Relaxed structures from a DFT study of interstitial N at the threading edge (a-type) dislocation in AlN (P63mc)

They can include metastable forms and reference structures, such as a clean host or a free molecule. Learned potentials proposed many of the starting structures, and made any amorphous part.

The defect in the perfect supercell (Al336N337, net moment 1 μB), relaxed in r2SCAN:
673
Lattice="17.088 -18.8346 0 20.1949 18.8346 0 0 0 9.9566" pbc="T T T"
N 16.9 -17.73 1.708
N 17.589 -16.532 1.707
N 15.534 -14.318 1.887
N 21.764 -14.341 1.882
N 18.71 -14.215 1.889
N 10.874 -11.66 1.885
N 23.311 -11.652 1.883
N 13.971 -11.643 1.883
N 17.089 -11.632 1.888
N 20.227 -11.608 1.881
N 9.322 -8.97 1.884
N 12.424 -8.962 1.884
N 15.531 -8.956 1.885
N 18.645 -8.953 1.885
N 24.859 -8.965 1.884
N 21.761 -8.948 1.883
N 7.77 -6.282 1.883
N 10.874 -6.276 1.883
N 13.98 -6.272 1.884
N 17.088 -6.27 1.884
N 20.197 -6.269 1.884
N 23.306 -6.269 1.884
N 26.408 -6.277 1.884
N 29.511 -6.284 1.884
N 6.221 -3.596 1.881
N 9.325 -3.589 1.882
N 12.429 -3.585 1.883
N 15.535 -3.583 1.884
N 18.642 -3.582 1.884
N 21.749 -3.582 1.884
N 24.855 -3.584 1.884
N 27.957 -3.589 1.885
N 31.059 -3.598 1.885
N 1.6 -0.959 1.88
N 35.647 -1.025 1.889
N 4.681 -0.909 1.878
N 7.778 -0.899 1.881
N 10.879 -0.896 1.882
N 13.983 -0.895 1.883
N 17.089 -0.894 1.884
N 20.195 -0.893 1.884
N 23.3 -0.894 1.884
N 26.404 -0.895 1.884
N 29.504 -0.899 1.885
N 32.6 -0.911 1.888
N 3.182 1.784 1.88
N 6.242 1.795 1.879
N 9.332 1.795 1.881
N 12.432 1.795 1.883
N 15.536 1.795 1.883
N 18.642 1.795 1.884
N 21.748 1.795 1.884
N 24.853 1.795 1.884
N 27.955 1.795 1.884
N 31.051 1.795 1.883
N 34.149 1.778 1.887
N 7.775 4.487 1.882
N 10.877 4.484 1.883
N 13.983 4.484 1.883
N 17.089 4.484 1.883
N 20.195 4.484 1.884
N 23.302 4.485 1.884
N 26.408 4.485 1.884
N 29.515 4.485 1.885
N 32.627 4.482 1.889
N 9.324 7.176 1.883
N 12.428 7.172 1.883
N 15.535 7.172 1.883
N 18.642 7.172 1.883
N 21.749 7.173 1.883
N 24.856 7.173 1.884
N 27.963 7.174 1.884
N 10.874 9.864 1.884
N 13.978 9.857 1.883
N 17.087 9.858 1.883
N 20.195 9.86 1.883
N 23.303 9.861 1.883
N 26.411 9.861 1.883
N 15.524 12.535 1.883
N 18.64 12.544 1.883
N 21.75 12.547 1.882
N 24.861 12.545 1.881
N 17.061 15.193 1.881
N 20.195 15.228 1.882
N 23.316 15.22 1.879
Al 1.661 0.834 2.449
Al 13.99 -15.252 2.475
Al 20.202 -15.234 2.46
Al 12.427 -12.555 2.474
Al 15.523 -12.516 2.471
Al 18.68 -12.467 2.48
Al 21.757 -12.546 2.471
Al 10.875 -9.865 2.474
Al 13.977 -9.852 2.474
Al 23.306 -9.859 2.473
Al 26.409 -9.866 2.473
Al 17.087 -9.841 2.476
Al 20.21 -9.832 2.475
Al 9.323 -7.176 2.473
Al 12.427 -7.17 2.473
Al 15.534 -7.164 2.474
Al 18.643 -7.161 2.474
Al 21.754 -7.161 2.474
Al 24.855 -7.172 2.473
Al 27.958 -7.178 2.474
Al 4.671 -4.499 2.471
Al 7.773 -4.489 2.472
Al 10.877 -4.483 2.473
Al 13.982 -4.48 2.473
Al 17.088 -4.477 2.474
Al 20.195 -4.477 2.474
Al 23.302 -4.478 2.474
Al 26.405 -4.484 2.474
Al 29.506 -4.492 2.474
Al 34.119 -1.872 2.48
Al 3.142 -1.83 2.472
Al 6.229 -1.803 2.47
Al 9.328 -1.795 2.472
Al 12.431 -1.792 2.473
Al 15.536 -1.79 2.473
Al 18.642 -1.789 2.474
Al 21.748 -1.79 2.474
Al 24.852 -1.791 2.474
Al 27.953 -1.796 2.474
Al 31.049 -1.805 2.476
Al 35.536 0.715 2.55
Al 4.708 0.884 2.471
Al 7.785 0.895 2.471
Al 10.881 0.897 2.472
Al 13.984 0.898 2.473
Al 17.089 0.899 2.473
Al 20.195 0.899 2.473
Al 23.3 0.899 2.474
Al 26.404 0.898 2.474
Al 29.502 0.895 2.475
Al 32.583 0.887 2.472
Al 6.222 3.589 2.469
Al 9.325 3.588 2.471
Al 12.43 3.588 2.472
Al 15.536 3.588 2.473
Al 18.642 3.588 2.473
Al 21.748 3.589 2.473
Al 24.855 3.589 2.474
Al 27.961 3.588 2.474
Al 31.068 3.588 2.475
Al 7.771 6.28 2.472
Al 10.875 6.277 2.473
Al 13.981 6.277 2.473
Al 17.088 6.277 2.473
Al 20.195 6.277 2.473
Al 23.302 6.278 2.473
Al 26.409 6.278 2.473
Al 29.515 6.278 2.474
Al 12.425 8.964 2.473
Al 15.533 8.964 2.473
Al 18.642 8.965 2.473
Al 21.749 8.966 2.472
Al 24.857 8.966 2.473
Al 27.964 8.967 2.473
Al 13.973 11.647 2.474
Al 17.085 11.651 2.472
Al 20.195 11.653 2.472
Al 23.304 11.654 2.471
Al 26.413 11.653 2.472
Al 15.514 14.32 2.475
Al 18.637 14.336 2.47
Al 21.752 14.341 2.469
Al 20.188 17.027 2.459
Al 17.148 -14.987 2.55
N 1.548 0.899 4.335
N 13.98 -15.246 4.373
N 17.086 -15.213 4.402
N 20.195 -15.24 4.362
N 12.429 -12.554 4.375
N 15.533 -12.542 4.372
N 18.647 -12.529 4.381
N 21.75 -12.55 4.372
N 10.876 -9.865 4.373
N 13.981 -9.858 4.374
N 17.088 -9.851 4.375
N 23.303 -9.861 4.373
N 26.408 -9.866 4.373
N 20.199 -9.849 4.375
N 9.323 -7.176 4.373
N 12.428 -7.171 4.373
N 15.535 -7.167 4.374
N 18.642 -7.165 4.374
N 21.75 -7.166 4.374
N 24.854 -7.173 4.373
N 27.959 -7.178 4.373
N 4.666 -4.49 4.371
N 7.772 -4.487 4.371
N 10.877 -4.484 4.372
N 13.982 -4.48 4.373
N 17.088 -4.478 4.373
N 20.195 -4.478 4.373
N 23.301 -4.48 4.373
N 26.405 -4.484 4.374
N 29.508 -4.489 4.374
N 3.117 -1.802 4.37
N 6.222 -1.798 4.37
N 9.326 -1.795 4.371
N 12.43 -1.792 4.372
N 15.536 -1.791 4.373
N 18.642 -1.79 4.373
N 21.748 -1.79 4.373
N 24.853 -1.792 4.374
N 27.956 -1.796 4.374
N 31.057 -1.801 4.375
N 34.155 -1.813 4.381
N 4.671 0.891 4.37
N 7.774 0.895 4.371
N 10.878 0.897 4.372
N 13.983 0.898 4.372
N 17.089 0.899 4.373
N 20.195 0.899 4.373
N 23.301 0.899 4.373
N 26.405 0.897 4.374
N 29.509 0.895 4.374
N 32.61 0.891 4.372
N 35.699 0.881 4.402
N 6.216 3.588 4.37
N 9.323 3.587 4.371
N 12.429 3.588 4.372
N 15.535 3.588 4.373
N 18.642 3.589 4.373
N 21.749 3.589 4.373
N 24.855 3.588 4.373
N 27.961 3.588 4.374
N 31.068 3.586 4.375
N 7.768 6.279 4.372
N 10.874 6.277 4.372
N 13.981 6.277 4.373
N 17.088 6.278 4.373
N 20.195 6.278 4.373
N 23.303 6.278 4.373
N 26.41 6.278 4.373
N 29.517 6.278 4.374
N 12.425 8.966 4.373
N 15.533 8.966 4.373
N 18.642 8.967 4.373
N 21.749 8.967 4.372
N 24.857 8.967 4.373
N 27.964 8.967 4.373
N 13.975 11.652 4.374
N 17.085 11.655 4.373
N 20.195 11.656 4.372
N 23.304 11.657 4.372
N 26.412 11.656 4.372
N 15.523 14.337 4.375
N 18.637 14.345 4.372
N 21.75 14.346 4.37
N 20.189 17.036 4.362
Al 17.083 -17.038 4.939
Al 1.553 -0.906 4.941
Al 3.114 1.799 4.941
Al 15.516 -14.331 4.976
Al 18.663 -14.325 4.975
Al 21.752 -14.347 4.957
Al 10.874 -11.658 4.963
Al 23.305 -11.656 4.962
Al 13.978 -11.65 4.966
Al 17.088 -11.644 4.967
Al 20.205 -11.642 4.969
Al 9.321 -8.969 4.963
Al 12.426 -8.964 4.963
Al 15.534 -8.959 4.965
Al 18.644 -8.957 4.965
Al 21.754 -8.958 4.965
Al 24.856 -8.967 4.963
Al 7.769 -6.28 4.962
Al 10.875 -6.276 4.962
Al 13.981 -6.273 4.963
Al 17.088 -6.271 4.963
Al 20.196 -6.27 4.963
Al 23.304 -6.272 4.963
Al 26.407 -6.278 4.963
Al 29.512 -6.283 4.963
Al 6.218 -3.591 4.96
Al 9.323 -3.588 4.961
Al 12.429 -3.585 4.962
Al 15.535 -3.583 4.963
Al 18.642 -3.582 4.963
Al 21.748 -3.583 4.963
Al 24.854 -3.585 4.963
Al 27.958 -3.589 4.964
Al 31.061 -3.595 4.965
Al 4.668 -0.902 4.96
Al 7.772 -0.898 4.96
Al 10.877 -0.896 4.961
Al 13.983 -0.895 4.962
Al 17.089 -0.894 4.962
Al 20.195 -0.894 4.963
Al 23.3 -0.894 4.963
Al 26.405 -0.896 4.964
Al 29.508 -0.9 4.965
Al 32.61 -0.905 4.967
Al 35.719 -0.928 4.975
Al 6.221 1.794 4.961
Al 9.325 1.794 4.961
Al 12.43 1.795 4.962
Al 15.536 1.795 4.962
Al 18.642 1.796 4.962
Al 21.748 1.796 4.963
Al 24.853 1.795 4.963
Al 27.957 1.794 4.964
Al 31.059 1.792 4.966
Al 34.151 1.8 4.975
Al 7.769 4.485 4.96
Al 10.875 4.484 4.961
Al 13.982 4.484 4.962
Al 17.088 4.484 4.962
Al 20.195 4.485 4.962
Al 23.302 4.485 4.963
Al 26.408 4.485 4.963
Al 29.514 4.485 4.964
Al 32.619 4.487 4.963
Al 9.321 7.175 4.962
Al 12.427 7.173 4.962
Al 15.534 7.173 4.962
Al 18.642 7.174 4.962
Al 21.749 7.174 4.962
Al 24.856 7.174 4.962
Al 27.963 7.175 4.963
Al 10.873 9.864 4.963
Al 13.979 9.86 4.963
Al 17.087 9.861 4.962
Al 20.195 9.863 4.962
Al 23.303 9.864 4.962
Al 26.41 9.863 4.962
Al 15.529 12.546 4.964
Al 18.64 12.551 4.961
Al 21.749 12.553 4.96
Al 24.858 12.552 4.961
Al 17.078 15.229 4.969
Al 20.194 15.241 4.957
Al 23.306 15.24 4.961
N 17.09 -17.042 6.84
N 1.554 -0.906 6.838
N 3.115 1.798 6.838
N 15.52 -14.339 6.862
N 18.65 -14.338 6.861
N 21.75 -14.348 6.86
N 10.874 -11.658 6.863
N 13.979 -11.653 6.865
N 17.086 -11.652 6.865
N 23.304 -11.656 6.862
N 20.2 -11.649 6.865
N 9.321 -8.969 6.862
N 12.427 -8.965 6.863
N 15.534 -8.962 6.864
N 18.642 -8.961 6.864
N 21.752 -8.961 6.863
N 24.856 -8.967 6.862
N 7.769 -6.28 6.861
N 10.875 -6.277 6.862
N 13.981 -6.274 6.862
N 17.088 -6.273 6.863
N 20.196 -6.272 6.863
N 23.303 -6.273 6.863
N 26.408 -6.278 6.863
N 29.513 -6.281 6.863
N 6.217 -3.59 6.86
N 9.323 -3.588 6.861
N 12.428 -3.586 6.862
N 15.535 -3.584 6.862
N 18.642 -3.583 6.862
N 21.749 -3.584 6.863
N 24.855 -3.585 6.863
N 27.959 -3.588 6.863
N 31.064 -3.592 6.864
N 4.664 -0.899 6.858
N 7.771 -0.898 6.86
N 10.876 -0.896 6.861
N 13.982 -0.895 6.862
N 17.088 -0.894 6.862
N 20.195 -0.894 6.862
N 23.301 -0.894 6.863
N 26.406 -0.896 6.863
N 29.511 -0.898 6.864
N 32.616 -0.899 6.865
N 35.724 -0.911 6.861
N 6.22 1.795 6.859
N 9.325 1.794 6.86
N 12.43 1.794 6.861
N 15.536 1.795 6.862
N 18.642 1.795 6.862
N 21.748 1.795 6.862
N 24.854 1.795 6.863
N 27.959 1.794 6.863
N 31.063 1.793 6.865
N 34.159 1.801 6.862
N 7.769 4.486 6.86
N 10.875 4.484 6.861
N 13.982 4.484 6.861
N 17.089 4.484 6.862
N 20.195 4.485 6.862
N 23.302 4.485 6.862
N 26.408 4.485 6.863
N 29.514 4.485 6.863
N 32.619 4.487 6.864
N 9.322 7.175 6.861
N 12.428 7.173 6.862
N 15.535 7.173 6.862
N 18.642 7.173 6.862
N 21.749 7.174 6.862
N 24.856 7.174 6.862
N 27.963 7.174 6.863
N 10.874 9.864 6.862
N 13.979 9.861 6.862
N 17.087 9.862 6.862
N 20.195 9.863 6.861
N 23.303 9.863 6.861
N 26.41 9.863 6.862
N 15.531 12.549 6.863
N 18.64 12.552 6.861
N 21.748 12.553 6.86
N 24.857 12.552 6.86
N 17.082 15.237 6.865
N 20.194 15.244 6.86
N 23.304 15.24 6.859
Al 17.085 -15.236 7.423
Al 4.664 -4.489 7.449
Al 7.77 -4.486 7.45
Al 3.11 -1.798 7.443
Al 6.218 -1.796 7.449
Al 9.324 -1.794 7.45
Al 1.569 0.887 7.418
Al 4.665 0.896 7.443
Al 7.772 0.896 7.449
Al 35.718 0.893 7.423
Al 6.216 3.589 7.449
Al 9.322 3.588 7.45
Al 23.303 11.657 7.45
Al 21.749 14.347 7.449
Al 13.976 -15.244 7.46
Al 20.197 -15.247 7.452
Al 12.427 -12.554 7.454
Al 21.751 -12.553 7.452
Al 15.534 -12.547 7.458
Al 18.645 -12.545 7.455
Al 10.875 -9.864 7.452
Al 13.981 -9.859 7.453
Al 17.089 -9.857 7.454
Al 20.198 -9.855 7.453
Al 23.303 -9.863 7.452
Al 26.408 -9.866 7.451
Al 9.322 -7.175 7.451
Al 12.428 -7.171 7.452
Al 15.535 -7.169 7.452
Al 18.642 -7.168 7.453
Al 21.75 -7.168 7.452
Al 24.855 -7.173 7.452
Al 27.96 -7.177 7.452
Al 10.876 -4.483 7.451
Al 13.982 -4.481 7.452
Al 17.088 -4.479 7.452
Al 20.195 -4.479 7.452
Al 23.301 -4.48 7.452
Al 26.406 -4.484 7.452
Al 29.511 -4.488 7.453
Al 12.429 -1.792 7.451
Al 15.535 -1.791 7.451
Al 18.642 -1.79 7.452
Al 21.748 -1.79 7.452
Al 24.853 -1.792 7.452
Al 27.958 -1.795 7.453
Al 31.063 -1.798 7.454
Al 34.168 -1.803 7.455
Al 10.877 0.897 7.45
Al 13.983 0.898 7.451
Al 17.089 0.899 7.451
Al 20.195 0.899 7.452
Al 23.301 0.899 7.452
Al 26.406 0.897 7.452
Al 29.51 0.895 7.453
Al 32.614 0.893 7.458
Al 12.428 3.588 7.451
Al 15.535 3.588 7.451
Al 18.642 3.588 7.451
Al 21.748 3.589 7.452
Al 24.855 3.588 7.452
Al 27.961 3.588 7.452
Al 31.067 3.588 7.454
Al 7.768 6.279 7.45
Al 10.874 6.277 7.451
Al 13.981 6.277 7.451
Al 17.088 6.278 7.451
Al 20.195 6.278 7.451
Al 23.302 6.278 7.451
Al 26.409 6.278 7.452
Al 29.516 6.279 7.452
Al 12.426 8.966 7.451
Al 15.534 8.966 7.451
Al 18.641 8.967 7.451
Al 21.749 8.967 7.451
Al 24.856 8.968 7.451
Al 27.963 8.968 7.451
Al 13.977 11.654 7.452
Al 17.087 11.655 7.452
Al 20.195 11.657 7.45
Al 26.411 11.657 7.45
Al 15.528 14.342 7.453
Al 18.64 14.346 7.452
Al 20.196 17.038 7.452
N 17.078 -15.232 9.303
N 18.644 -12.543 9.349
N 4.666 -4.491 9.348
N 7.772 -4.487 9.349
N 3.115 -1.805 9.341
N 6.221 -1.798 9.347
N 9.326 -1.795 9.349
N 34.166 -1.803 9.349
N 1.599 0.87 9.302
N 4.673 0.895 9.341
N 7.775 0.895 9.347
N 10.879 0.897 9.349
N 35.712 0.897 9.304
N 6.216 3.589 9.348
N 9.323 3.588 9.35
N 7.768 6.279 9.35
N 20.195 11.656 9.35
N 23.303 11.656 9.35
N 26.412 11.656 9.35
N 21.749 14.346 9.348
N 13.98 -15.246 9.362
N 20.193 -15.246 9.354
N 12.428 -12.556 9.354
N 21.75 -12.552 9.351
N 15.535 -12.547 9.357
N 10.876 -9.865 9.352
N 13.981 -9.859 9.352
N 17.089 -9.855 9.353
N 20.198 -9.853 9.35
N 23.303 -9.862 9.351
N 26.408 -9.866 9.351
N 9.323 -7.176 9.351
N 12.429 -7.172 9.351
N 15.535 -7.168 9.352
N 18.642 -7.166 9.352
N 21.75 -7.167 9.351
N 24.854 -7.173 9.351
N 27.959 -7.177 9.351
N 10.877 -4.484 9.35
N 13.982 -4.481 9.351
N 17.089 -4.479 9.351
N 20.195 -4.478 9.351
N 23.301 -4.48 9.351
N 26.405 -4.484 9.352
N 29.509 -4.489 9.352
N 12.43 -1.792 9.35
N 15.536 -1.791 9.351
N 18.642 -1.79 9.351
N 21.748 -1.79 9.351
N 24.853 -1.792 9.352
N 27.957 -1.795 9.352
N 31.061 -1.8 9.353
N 13.983 0.898 9.35
N 17.089 0.899 9.351
N 20.195 0.899 9.351
N 23.301 0.899 9.351
N 26.406 0.897 9.352
N 29.51 0.895 9.352
N 32.615 0.892 9.357
N 12.429 3.588 9.35
N 15.535 3.588 9.351
N 18.642 3.588 9.351
N 21.749 3.589 9.351
N 24.855 3.588 9.352
N 27.962 3.588 9.352
N 31.069 3.588 9.354
N 10.874 6.277 9.35
N 13.981 6.277 9.351
N 17.088 6.278 9.351
N 20.195 6.278 9.351
N 23.303 6.278 9.351
N 26.41 6.278 9.351
N 29.516 6.278 9.352
N 12.425 8.966 9.351
N 15.533 8.966 9.351
N 18.641 8.967 9.351
N 21.749 8.967 9.35
N 24.857 8.967 9.351
N 27.964 8.967 9.351
N 13.976 11.653 9.351
N 17.086 11.655 9.351
N 15.525 14.341 9.35
N 18.639 14.345 9.351
N 20.193 17.041 9.354
Al 17.137 -17.069 9.844
Al 15.543 -14.349 9.93
Al 18.635 -14.346 9.946
Al 21.751 -14.347 9.94
Al 10.874 -11.659 9.942
Al 13.979 -11.653 9.94
Al 23.305 -11.656 9.94
Al 17.092 -11.649 9.941
Al 20.2 -11.647 9.938
Al 9.322 -8.969 9.941
Al 12.427 -8.965 9.941
Al 15.534 -8.961 9.941
Al 18.644 -8.959 9.941
Al 21.752 -8.96 9.94
Al 24.856 -8.967 9.941
Al 7.769 -6.28 9.939
Al 10.875 -6.277 9.94
Al 13.981 -6.274 9.941
Al 17.088 -6.271 9.941
Al 20.196 -6.271 9.941
Al 23.303 -6.273 9.941
Al 26.407 -6.278 9.941
Al 29.512 -6.283 9.941
Al 6.218 -3.591 9.937
Al 9.323 -3.588 9.939
Al 12.429 -3.585 9.94
Al 15.535 -3.584 9.941
Al 18.642 -3.583 9.941
Al 21.748 -3.583 9.941
Al 24.854 -3.585 9.941
Al 27.958 -3.589 9.941
Al 31.063 -3.594 9.941
Al 1.56 -0.906 9.936
Al 4.666 -0.9 9.932
Al 7.772 -0.898 9.937
Al 10.877 -0.896 9.939
Al 13.983 -0.895 9.94
Al 17.089 -0.894 9.94
Al 20.195 -0.894 9.941
Al 23.301 -0.894 9.941
Al 26.406 -0.896 9.941
Al 29.51 -0.899 9.941
Al 32.617 -0.906 9.941
Al 35.723 -0.894 9.946
Al 3.117 1.793 9.936
Al 6.222 1.793 9.935
Al 9.326 1.794 9.938
Al 12.43 1.794 9.94
Al 15.536 1.795 9.94
Al 18.642 1.795 9.941
Al 21.748 1.796 9.941
Al 24.854 1.795 9.941
Al 27.958 1.794 9.941
Al 31.063 1.793 9.94
Al 34.18 1.786 9.93
Al 7.769 4.485 9.939
Al 10.875 4.484 9.939
Al 13.982 4.484 9.94
Al 17.088 4.484 9.94
Al 20.195 4.485 9.94
Al 23.302 4.485 9.941
Al 26.408 4.485 9.941
Al 29.515 4.485 9.942
Al 32.622 4.485 9.945
Al 9.322 7.175 9.94
Al 12.427 7.173 9.94
Al 15.534 7.173 9.94
Al 18.642 7.174 9.94
Al 21.749 7.174 9.94
Al 24.856 7.174 9.94
Al 27.963 7.174 9.941
Al 10.873 9.864 9.94
Al 13.979 9.861 9.94
Al 17.087 9.862 9.94
Al 20.195 9.863 9.94
Al 23.303 9.863 9.94
Al 26.41 9.863 9.94
Al 15.53 12.547 9.94
Al 18.64 12.551 9.94
Al 21.749 12.553 9.939
Al 24.858 12.551 9.938
Al 17.081 15.236 9.938
Al 20.194 15.242 9.94
Al 23.307 15.239 9.935
